DFT results

crystal, symmetry, system, theory, remark, result
[CeBr(H2O)8]²⁺(aq), -, "tricapped trigonal prismatic, doublet", ωB97M-V/SMD//B3LYP-D4 with 12 explicit outer waters, -, sum of IAO charges on the outer-shell water molecules 0.51 e
dissociative ionization of gaseous HfCl2 into HfCl + Cl⁺ + 2 e⁻ by electron impact, -, -, CCSD(T)//ωB97X-D3(BJ), not checked against measurements; spin-contaminated, reaction threshold energy from thermochemistry at 0 K 18.06 eV
tetragonal (P42/nmc) HfO2 with Y on 18.8% of the cation sites and compensating vacancies on 4.69% of the O sites, -, "stress-free, one quasi-random Hf26Y6O61 cell", DFT-LDA, "the tetragonal cell is distorted, and is tetragonal only on average; nearer to cubic than to tetragonal", "shortest pseudocubic lattice parameter 5.056 Å; pseudocubic lattice parameter bpc, with apc ≤ bpc ≤ cpc 5.069 Å; longest cell edge in the pseudocubic setting 5.082 Å"
amorphous gallium-zinc oxide (5:1 Ga:Zn), -, "O atom (bonded to 3 Ga; 2.98 Å from the defect) at interstitial H (charge -1; as a hydroxyl; nearest metals Ga at 2.3 Å, Zn at 2.4 Å, Ga at 2.5 Å, Ga at 2.6 Å and Ga at 2.7 Å)", r2SCAN meta-GGA, "such values missed their lab check; a learned potential made the glass; metals trap two of the electrons, and in HSE06 such forms are almost never as stable as charge +1; includes a lasting rearrangement of the glass", ¹⁷O QCC (C_Q) 3.82 MHz; EFG asymmetry parameter η 0.42
dissociation step SiF3CH3(a) → CH3(a) + SiF3(a) on the Si-terminated (10-11) slab of hexagonal MoSi2, -, -, RPBE//rev-vdW-DF2, not checked against measurements, "energy change of the surface reaction, each species adsorbed on its own 0.13 eV"
polar orthorhombic (Pca21) ZrO2 with Ba on 3.12% of the cation sites and compensating vacancies on 1.56% of the O sites, -, "(001) film at -1% biaxial strain, one quasi-random Zr31BaO63 cell, uniform polarization reversal with the polar and spacer layers swapping roles", r2SCAN+rVV10, -, mean anion displacement relative to the cations 0.555 Å; average dynamical charge per anion along the switching path -2.01 e
gas-phase reaction Ir(CO)4 → Ir(CO)3 + CO, -, -, r2SCAN-D4//PBE0-D3(BJ), not checked against measurements, bond-breaking enthalpy at 298 K 152.8 kJ mol⁻¹
monoclinic HfO2, P2_1/c, Mn_i, DD-RSH-CAM, a lower state may be missing; less sure for a partly filled d or f shell; a charge may not be stable; this method missed its lab check, E(+/0) - E_VBM 5.88 eV; E_CBM - E(+/0) 0.90 eV; E(0/−) - E_VBM 6.00 eV; E_CBM - E(0/−) 0.78 eV
amorphous gallium-zinc oxide (1:2 Ga:Zn), -, "Ga atom (neighbours O at 1.89, 1.93 and 2.00 Å; nearest metal Zn at 3.09 Å; 2.67 Å from the defect) with the most spin in its sphere at an O vacancy holding one H (charge 0; as H on metal; the missing O was bonded to 1 Ga and 3 Zn; nearest metals Zn at 1.7 Å, Zn at 1.9 Å, Zn at 2.3 Å, Ga at 2.7 Å and Zn at 3.3 Å)", r2SCAN meta-GGA, not checked against measurements; a learned potential made the glass; this method's Ga and In couplings were 30 to 70% too small in two measured radicals; the isotropic part lacks core polarization; this form is never the stable one in HSE06, isotropic hyperfine parameter for ⁶⁹Ga 2296 MHz; ⁶⁹Ga principal HFCC (smallest in magnitude) 2255 MHz; intermediate-magnitude principal component of the gallium-69 hyperfine interaction 2257 MHz; gallium-69 principal hyperfine parameter A of largest magnitude 2376 MHz
zinc-blende AlP, -, "Ti_Al, q = +1, defect density 1×10²⁰ cm⁻³, without phonon-carrier scattering", r2SCAN + T-matrix and Boltzmann transport, this method missed its lab check on dopants that give free carriers, "κL (300 K, defect mass perturbation only) 84.2 W/m-K"
Si, Fd-3m, "cleavage through a sheet of As on Si sites in the (100) plane, 1.69 As per nm² or 1 per 4 primitive cells of the plane, neutral cell, cut between atomic planes 1.36 Å apart", r2SCAN meta-GGA, not checked against measurements, "relaxed ΔW_sep per As atom (bulk-to-surface E_seg, negative if embrittling) -1.68 eV; relaxed (W_sep − W_sep,pure)/W_sep,pure -15.5 %; relaxed work of separation W_sep (both surfaces combined) 2.47 J m⁻²"
beta-Si3N4, -, "Au_Si, charge -1, atom: N with 2 Si at 1.67 to 1.69 Å and 1 Au at 1.97 Å, 2.0 Å from the defect", r2SCAN meta-GGA, the ground state's spin is unsure, QTAIM atomic charge of N in the ground state -1.88 e; change in N Bader charge relative to the perfect crystal 0.43 e
MoNCl2* → MoNCl* + Cl* on the Mo/N-terminated β-Mo2N(001) surface, -, -, harmonic transition-state theory on optB88-vdW//rev-vdW-DF2, the same calculation in rev-vdW-DF2 missed its lab check on barriers, "decadic logarithm of the forward rate coefficient in s⁻¹ at 200 °C 8.9; decadic logarithm of the forward rate coefficient in s⁻¹ at 300 °C 9.6; decadic logarithm of the forward rate coefficient in s⁻¹ at 400 °C 10.1; log10 kb (s⁻¹ per site, unit coverages) at 300 °C 7.4"
densified glassy SiO2, -, "one NO molecule, lowest-energy interstitial site of one cell, centre 2.96 Å from the nearest pristine host atom, shortest contact with the host N···O 2.88 Å", rev-vdW-DF2 on r2SCAN+rVV10 geometries, not checked against measurements; the glass is a bond-switching model; the search can miss sites where the gas takes an electron or reacts, "insertion energy (from the gas phase, negative when bound) -0.28 eV"
*CHCHCHC → *CCHCHC + *H on theta-CuAl2(001) (Al-terminated), -, -, rev-vdW-DF2, -, "carbon-hydrogen distance in the activated complex (bond being broken) 1.66 Å; absolute value of the transition-state imaginary frequency, frozen slab 1090 cm-1; net charge on the adsorbate at the saddle point (Bader partitioning) -3.65 e; ZPE(TS) − ZPE(reactant state) -0.20 eV"
gas-phase dissociative electron attachment e⁻ + SiMe3(StBu) → SiMe3⁻ + StBu, -, -, r2SCAN-D4//ωB97X-D3(BJ), not checked against measurements, reaction threshold energy from thermochemistry at 0 K 2.95 eV